1. BaCaSn2Te2O12 [P312], temperature: 300: r²SCAN lattice thermal conductivity along the most conductive direction at room temperature (BTE, r2SCAN) 6.92 W/m-K, r2SCAN-BTE orientationally averaged lattice thermal conductivity at room temperature in the isotopically pure limit 5.47 W/m-K, four-phonon contribution to the total scattering rate of heat-carrying phonons at room temperature (BTE, r2SCAN) 4.9 %, phonon mean free path at 50% cumulative lattice thermal conductivity at room temperature (BTE, r2SCAN) 27.7 nm, κph,a (300 K, r2SCAN BTE) 6.92 W/m-K, lattice thermal cond. κ_latt ∥ b (T = 300 K, r2SCAN, Boltzmann eq.) 6.92 W/m-K
2. CdIn2SnP4 [I-4], temperature: 300: r²SCAN+rVV10 lattice thermal conductivity along the most conductive direction at room temperature (BTE, r2SCAN) 25.82 W/m-K, r2SCAN-BTE orientationally averaged lattice thermal conductivity at room temperature in the isotopically pure limit 26.27 W/m-K, four-phonon contribution to the total scattering rate of heat-carrying phonons at room temperature (BTE, r2SCAN) 19.9 %, phonon mean free path at 50% cumulative lattice thermal conductivity at room temperature (BTE, r2SCAN) 403.8 nm, κph,a (300 K, r2SCAN BTE) 25.82 W/m-K, lattice thermal cond. κ_latt ∥ b (T = 300 K, r2SCAN, Boltzmann eq.) 25.82 W/m-K
3. α-Al2O3 [R-3c], temperature: 300: r²SCAN lattice thermal conductivity along the most conductive direction at room temperature (BTE, r2SCAN) 38.80 W/m-K, r2SCAN-BTE orientationally averaged lattice thermal conductivity at room temperature in the isotopically pure limit 36.56 W/m-K, four-phonon contribution to the total scattering rate of heat-carrying phonons at room temperature (BTE, r2SCAN) 3.1 %, phonon mean free path at 50% cumulative lattice thermal conductivity at room temperature (BTE, r2SCAN) 51.6 nm, κph,a (300 K, r2SCAN BTE) 35.35 W/m-K, lattice thermal cond. κ_latt ∥ b (T = 300 K, r2SCAN, Boltzmann eq.) 35.35 W/m-K; vs experimental value: thermal conductivity = 0.3 W/(cm K) (corundum, in the basal plane, 298 K)
4. TeSe2 [C2]: r²SCAN+rVV10 lattice thermal conductivity along the most conductive direction at room temperature (BTE, r2SCAN) 3.66 W/m-K, r²SCAN+vdW ratio κph(50 nm grains)/κph(bulk) at room temperature 68 %
5. GaGe4As [P3m1], temperature: 300: r²SCAN+rVV10 lattice thermal conductivity along the most conductive direction at room temperature (BTE, r2SCAN) 44.71 W/m-K, r2SCAN-BTE orientationally averaged lattice thermal conductivity at room temperature in the isotopically pure limit 47.23 W/m-K, four-phonon contribution to the total scattering rate of heat-carrying phonons at room temperature (BTE, r2SCAN) 8.5 %, phonon mean free path at 50% cumulative lattice thermal conductivity at room temperature (BTE, r2SCAN) 238.3 nm, κph,a (300 K, r2SCAN BTE) 44.71 W/m-K, lattice thermal cond. κ_latt ∥ b (T = 300 K, r2SCAN, Boltzmann eq.) 44.71 W/m-K
6. ordered Cd₀.₅Zn₀.₅Sb [No. 29], temperature: 300: r²SCAN+rVV10 lattice thermal conductivity along the most conductive direction at room temperature (BTE, r2SCAN) 0.66 W/m-K, r2SCAN-BTE orientationally averaged lattice thermal conductivity at room temperature in the isotopically pure limit 0.58 W/m-K, four-phonon contribution to the total scattering rate of heat-carrying phonons at room temperature (BTE, r2SCAN) 30.2 %, phonon mean free path at 50% cumulative lattice thermal conductivity at room temperature (BTE, r2SCAN) 28.0 nm, κph,a (300 K, r2SCAN BTE) 0.61 W/m-K, lattice thermal cond. κ_latt ∥ b (T = 300 K, r2SCAN, Boltzmann eq.) 0.47 W/m-K
7. AlGePN₄ [No. 24], temperature: 300: r²SCAN lattice thermal conductivity along the most conductive direction at room temperature (BTE, r2SCAN) 76.36 W/m-K, r2SCAN-BTE orientationally averaged lattice thermal conductivity at room temperature in the isotopically pure limit 78.05 W/m-K, four-phonon contribution to the total scattering rate of heat-carrying phonons at room temperature (BTE, r2SCAN) 1.3 %, phonon mean free path at 50% cumulative lattice thermal conductivity at room temperature (BTE, r2SCAN) 327.6 nm, κph,a (300 K, r2SCAN BTE) 64.38 W/m-K, lattice thermal cond. κ_latt ∥ b (T = 300 K, r2SCAN, Boltzmann eq.) 76.36 W/m-K
8. B3 ZnO, temperature: 300, grain: 20: r²SCAN lattice thermal conductivity along the most conductive direction at room temperature (BTE, r2SCAN) 52.98 W/m-K, r2SCAN-BTE orientationally averaged lattice thermal conductivity at room temperature in the isotopically pure limit 59.53 W/m-K, four-phonon contribution to the total scattering rate of heat-carrying phonons at room temperature (BTE, r2SCAN) 13.8 %, phonon mean free path at 50% cumulative lattice thermal conductivity at room temperature (BTE, r2SCAN) 122.3 nm, κph,a (300 K, r2SCAN BTE) 52.98 W/m-K, lattice thermal cond. κ_latt ∥ b (T = 300 K, r2SCAN, Boltzmann eq.) 52.98 W/m-K; vs experimental value: ZnO (wurtzite, P63mc): thermal conductivity = 60 W/(m K) (in the basal plane)
9. Mg₂CdSeS₂ [No. 36]: r²SCAN+rVV10 lattice thermal conductivity along the most conductive direction at room temperature (BTE, r2SCAN) 7.46 W/m-K
10. LaSiAsPH [No. 29], temperature: 300: r²SCAN lattice thermal conductivity along the most conductive direction at room temperature (BTE, r2SCAN) 10.11 W/m-K, r2SCAN-BTE orientationally averaged lattice thermal conductivity at room temperature in the isotopically pure limit 7.28 W/m-K, four-phonon contribution to the total scattering rate of heat-carrying phonons at room temperature (BTE, r2SCAN) 6.7 %, phonon mean free path at 50% cumulative lattice thermal conductivity at room temperature (BTE, r2SCAN) 38.7 nm, κph,a (300 K, r2SCAN BTE) 7.12 W/m-K, lattice thermal cond. κ_latt ∥ b (T = 300 K, r2SCAN, Boltzmann eq.) 4.38 W/m-K
11. BeGaBO₄ [No. 148]: r²SCAN lattice thermal conductivity along the most conductive direction at room temperature (BTE, r2SCAN) 16.84 W/m-K, κ_lat/α_linear (r2SCAN, 300 K) 4.50 MW/m
12. ordered Hg₀.₂₅Zn₀.₇₅O [No. 31]: r²SCAN lattice thermal conductivity along the most conductive direction at room temperature (BTE, r2SCAN) 5.41 W/m-K
13. HfTaCoNiSi2 [R3m], temperature: 300: r²SCAN lattice thermal conductivity along the most conductive direction at room temperature (BTE, r2SCAN) 23.72 W/m-K, r2SCAN-BTE orientationally averaged lattice thermal conductivity at room temperature in the isotopically pure limit 23.65 W/m-K, four-phonon contribution to the total scattering rate of heat-carrying phonons at room temperature (BTE, r2SCAN) 2.4 %, phonon mean free path at 50% cumulative lattice thermal conductivity at room temperature (BTE, r2SCAN) 216.6 nm, κph,a (300 K, r2SCAN BTE) 23.72 W/m-K, lattice thermal cond. κ_latt ∥ b (T = 300 K, r2SCAN, Boltzmann eq.) 23.72 W/m-K
14. tantalum iridium indium antimonide Ta₂Ir₂InSb [No. 115], temperature: 300: r²SCAN+rVV10 lattice thermal conductivity along the most conductive direction at room temperature (BTE, r2SCAN) 17.05 W/m-K, r2SCAN-BTE orientationally averaged lattice thermal conductivity at room temperature in the isotopically pure limit 16.86 W/m-K, four-phonon contribution to the total scattering rate of heat-carrying phonons at room temperature (BTE, r2SCAN) 4.2 %, phonon mean free path at 50% cumulative lattice thermal conductivity at room temperature (BTE, r2SCAN) 61.7 nm, κph,a (300 K, r2SCAN BTE) 17.05 W/m-K, lattice thermal cond. κ_latt ∥ b (T = 300 K, r2SCAN, Boltzmann eq.) 17.05 W/m-K
15. zirconium tin oxide ZrSnO₄ [No. 65], temperature: 300: r²SCAN lattice thermal conductivity along the most conductive direction at room temperature (BTE, r2SCAN) 39.28 W/m-K, r2SCAN-BTE orientationally averaged lattice thermal conductivity at room temperature in the isotopically pure limit 30.29 W/m-K, four-phonon contribution to the total scattering rate of heat-carrying phonons at room temperature (BTE, r2SCAN) 3.8 %, phonon mean free path at 50% cumulative lattice thermal conductivity at room temperature (BTE, r2SCAN) 63.2 nm, κph,a (300 K, r2SCAN BTE) 25.34 W/m-K, lattice thermal cond. κ_latt ∥ b (T = 300 K, r2SCAN, Boltzmann eq.) 23.71 W/m-K
16. V-Cr-Mn-Al compound VCr₂MnAl [No. 160], temperature: 300: r²SCAN (remark: without scattering by spins) lattice thermal conductivity along the most conductive direction at room temperature (BTE, r2SCAN) 44.84 W/m-K, r2SCAN-BTE orientationally averaged lattice thermal conductivity at room temperature in the isotopically pure limit 46.47 W/m-K, κph,a (300 K, r2SCAN BTE) 44.84 W/m-K, lattice thermal cond. κ_latt ∥ b (T = 300 K, r2SCAN, Boltzmann eq.) 44.84 W/m-K, lattice thermal conductivity κL in the c direction at room temperature from the phonon BTE with the r2SCAN functional 41.20 W/m-K
17. cubic ZnTe, temperature: 300, grain: 50: r²SCAN+rVV10 lattice thermal conductivity along the most conductive direction at room temperature (BTE, r2SCAN) 20.49 W/m-K, r2SCAN-BTE orientationally averaged lattice thermal conductivity at room temperature in the isotopically pure limit 21.42 W/m-K, four-phonon contribution to the total scattering rate of heat-carrying phonons at room temperature (BTE, r2SCAN) 26.7 %, phonon mean free path at 50% cumulative lattice thermal conductivity at room temperature (BTE, r2SCAN) 443.1 nm, κph,a (300 K, r2SCAN BTE) 20.49 W/m-K, lattice thermal cond. κ_latt ∥ b (T = 300 K, r2SCAN, Boltzmann eq.) 20.49 W/m-K; vs experimental value: thermal conductivity = 0.18 W/(cm K) (cubic, 300 K)
18. BeSiN₂ [No. 115], temperature: 300, grain: 20: r²SCAN lattice thermal conductivity along the most conductive direction at room temperature (BTE, r2SCAN) 324.73 W/m-K, r2SCAN-BTE orientationally averaged lattice thermal conductivity at room temperature in the isotopically pure limit 296.58 W/m-K, four-phonon contribution to the total scattering rate of heat-carrying phonons at room temperature (BTE, r2SCAN) 2.2 %, phonon mean free path at 50% cumulative lattice thermal conductivity at room temperature (BTE, r2SCAN) 160.0 nm, κph,a (300 K, r2SCAN BTE) 324.73 W/m-K, lattice thermal cond. κ_latt ∥ b (T = 300 K, r2SCAN, Boltzmann eq.) 324.73 W/m-K
19. rock-salt MgO: r²SCAN lattice thermal conductivity along the most conductive direction at room temperature (BTE, r2SCAN) 58.11 W/m-K, κ_lat/α_linear (r2SCAN, 300 K) 5.42 MW/m
20. RbTe2O6 [R-3m], temperature: 300: r²SCAN lattice thermal conductivity along the most conductive direction at room temperature (BTE, r2SCAN) 1.35 W/m-K, r2SCAN-BTE orientationally averaged lattice thermal conductivity at room temperature in the isotopically pure limit 1.32 W/m-K, four-phonon contribution to the total scattering rate of heat-carrying phonons at room temperature (BTE, r2SCAN) 22.1 %, phonon mean free path at 50% cumulative lattice thermal conductivity at room temperature (BTE, r2SCAN) 1.7 nm, lattice thermal cond. κ_latt ∥ b (T = 300 K, r2SCAN, Boltzmann eq.) 1.35 W/m-K, lattice thermal conductivity κL in the c direction at room temperature from the phonon BTE with the r2SCAN functional 1.26 W/m-K
21. BiInGe₂Te₆ [No. 146], temperature: 300: r²SCAN+rVV10 lattice thermal conductivity along the most conductive direction at room temperature (BTE, r2SCAN) 1.99 W/m-K, r2SCAN-BTE orientationally averaged lattice thermal conductivity at room temperature in the isotopically pure limit 1.54 W/m-K, four-phonon contribution to the total scattering rate of heat-carrying phonons at room temperature (BTE, r2SCAN) 6.9 %, phonon mean free path at 50% cumulative lattice thermal conductivity at room temperature (BTE, r2SCAN) 38.8 nm, κph,a (300 K, r2SCAN BTE) 1.99 W/m-K, lattice thermal cond. κ_latt ∥ b (T = 300 K, r2SCAN, Boltzmann eq.) 1.99 W/m-K
22. kesterite Ag₂ZnSnTe₄, temperature: 300: r²SCAN+rVV10 lattice thermal conductivity along the most conductive direction at room temperature (BTE, r2SCAN) 1.53 W/m-K, r2SCAN-BTE orientationally averaged lattice thermal conductivity at room temperature in the isotopically pure limit 1.48 W/m-K, four-phonon contribution to the total scattering rate of heat-carrying phonons at room temperature (BTE, r2SCAN) 28.6 %, phonon mean free path at 50% cumulative lattice thermal conductivity at room temperature (BTE, r2SCAN) 75.4 nm, κph,a (300 K, r2SCAN BTE) 1.45 W/m-K, lattice thermal cond. κ_latt ∥ b (T = 300 K, r2SCAN, Boltzmann eq.) 1.45 W/m-K
23. magnesium lead arsenide Mg₂PbAs₂ [No. 194]: r²SCAN+rVV10 lattice thermal conductivity along the most conductive direction at room temperature (BTE, r2SCAN) 1.00 W/m-K
24. BaCeAs2 [R-3m], temperature: 300: r²SCAN+rVV10 lattice thermal conductivity along the most conductive direction at room temperature (BTE, r2SCAN) 9.02 W/m-K, r2SCAN-BTE orientationally averaged lattice thermal conductivity at room temperature in the isotopically pure limit 8.74 W/m-K, four-phonon contribution to the total scattering rate of heat-carrying phonons at room temperature (BTE, r2SCAN) 10.6 %, phonon mean free path at 50% cumulative lattice thermal conductivity at room temperature (BTE, r2SCAN) 34.4 nm, κph,a (300 K, r2SCAN BTE) 9.02 W/m-K, lattice thermal cond. κ_latt ∥ b (T = 300 K, r2SCAN, Boltzmann eq.) 9.02 W/m-K
25. beryllium tungsten nitride Be₃WN₄ [No. 215], temperature: 300: r²SCAN lattice thermal conductivity along the most conductive direction at room temperature (BTE, r2SCAN) 54.41 W/m-K, r2SCAN-BTE orientationally averaged lattice thermal conductivity at room temperature in the isotopically pure limit 55.78 W/m-K, four-phonon contribution to the total scattering rate of heat-carrying phonons at room temperature (BTE, r2SCAN) 3.4 %, phonon mean free path at 50% cumulative lattice thermal conductivity at room temperature (BTE, r2SCAN) 149.6 nm, κph,a (300 K, r2SCAN BTE) 54.41 W/m-K, lattice thermal cond. κ_latt ∥ b (T = 300 K, r2SCAN, Boltzmann eq.) 54.41 W/m-K
26. cesium aluminum antimonide Cs₃AlSb₂ [No. 14], temperature: 300: r²SCAN+rVV10 lattice thermal conductivity along the most conductive direction at room temperature (BTE, r2SCAN) 0.32 W/m-K, r2SCAN-BTE orientationally averaged lattice thermal conductivity at room temperature in the isotopically pure limit 0.28 W/m-K, four-phonon contribution to the total scattering rate of heat-carrying phonons at room temperature (BTE, r2SCAN) 13.2 %, phonon mean free path at 50% cumulative lattice thermal conductivity at room temperature (BTE, r2SCAN) 9.8 nm, κph,a (300 K, r2SCAN BTE) 0.32 W/m-K, lattice thermal cond. κ_latt ∥ b (T = 300 K, r2SCAN, Boltzmann eq.) 0.25 W/m-K
27. BiInSe3 [R3m]: r²SCAN+rVV10 lattice thermal conductivity along the most conductive direction at room temperature (BTE, r2SCAN) 1.22 W/m-K
28. zinc manganese sulfide ZnMnS₂ [No. 115], temperature: 300: r²SCAN+rVV10 (remark: without scattering by spins) lattice thermal conductivity along the most conductive direction at room temperature (BTE, r2SCAN) 21.21 W/m-K, r2SCAN-BTE orientationally averaged lattice thermal conductivity at room temperature in the isotopically pure limit 21.44 W/m-K, κph,a (300 K, r2SCAN BTE) 21.21 W/m-K, lattice thermal cond. κ_latt ∥ b (T = 300 K, r2SCAN, Boltzmann eq.) 21.21 W/m-K, lattice thermal conductivity κL in the c direction at room temperature from the phonon BTE with the r2SCAN functional 19.11 W/m-K
29. ordered In₀.₇₅Al₀.₂₅As [No. 215], temperature: 300: r²SCAN+rVV10 lattice thermal conductivity along the most conductive direction at room temperature (BTE, r2SCAN) 16.81 W/m-K, r2SCAN-BTE orientationally averaged lattice thermal conductivity at room temperature in the isotopically pure limit 16.83 W/m-K, four-phonon contribution to the total scattering rate of heat-carrying phonons at room temperature (BTE, r2SCAN) 15.0 %, phonon mean free path at 50% cumulative lattice thermal conductivity at room temperature (BTE, r2SCAN) 263.9 nm, κph,a (300 K, r2SCAN BTE) 16.81 W/m-K, lattice thermal cond. κ_latt ∥ b (T = 300 K, r2SCAN, Boltzmann eq.) 16.81 W/m-K
30. yttrium zirconium oxide YZrO₃ [No. 5]: r²SCAN lattice thermal conductivity along the most conductive direction at room temperature (BTE, r2SCAN) 2.91 W/m-K, fraction of bulk lattice thermal conductivity retained at a grain size of 50 nm at room temperature (r2SCAN) 67 %
31. Be3As2 [P42/nmc], temperature: 300: r²SCAN lattice thermal conductivity along the most conductive direction at room temperature (BTE, r2SCAN) 13.59 W/m-K, r2SCAN-BTE orientationally averaged lattice thermal conductivity at room temperature in the isotopically pure limit 11.81 W/m-K, four-phonon contribution to the total scattering rate of heat-carrying phonons at room temperature (BTE, r2SCAN) 13.7 %, phonon mean free path at 50% cumulative lattice thermal conductivity at room temperature (BTE, r2SCAN) 40.7 nm, κph,a (300 K, r2SCAN BTE) 13.59 W/m-K, lattice thermal cond. κ_latt ∥ b (T = 300 K, r2SCAN, Boltzmann eq.) 13.59 W/m-K
32. magnesium zirconium nitride MgZrN₂ [No. 156], temperature: 300: r²SCAN lattice thermal conductivity along the most conductive direction at room temperature (BTE, r2SCAN) 25.07 W/m-K, r2SCAN-BTE orientationally averaged lattice thermal conductivity at room temperature in the isotopically pure limit 23.31 W/m-K, 4-phonon to total scattering rate ratio τ_4ph⁻¹/τ_tot⁻¹ for heat-carrying modes at room temperature (r2SCAN) 5 %, phonon mean free path at 50% cumulative lattice thermal conductivity at room temperature (BTE, r2SCAN) 66.2 nm, κph,a (300 K, r2SCAN BTE) 25.07 W/m-K, lattice thermal cond. κ_latt ∥ b (T = 300 K, r2SCAN, Boltzmann eq.) 25.07 W/m-K